| Formula | Symmetry | Functional | Result |
|---|---|---|---|
| Nb6RhIr | Pm-3 | r²SCAN | second-order elastic constant C11 428 GPa; second-order elastic constant C12 121 GPa; second-order elastic constant C44 78.0 GPa |
| La8Bi3SbTe4 | R-3m | r2SCAN+rVV10 | second-order elastic constant C11 97.1 GPa; second-order elastic constant C12 29.8 GPa; second-order elastic constant C13 45.3 GPa; second-order elastic constant C33 78.4 GPa; second-order elastic constant C44 49.2 GPa; second-order elastic constant C14 -22.5 GPa |